Calculated properties

PBE0-D3(BJ) run on the gas-phase reaction CH2CNCCH → CH2CN + CHC (remark: not checked against measurements) finished: molar reaction enthalpy at 298 K = 377.9 kJ mol⁻¹, entropy of reaction at 298 K and 1 bar = 160 J/(mol K)
r2SCAN+rVV10 run on an adatom of Au on free-standing monolayer MoSi2N4 finished: stable defect charge q (E_F = midgap) = 0.00 e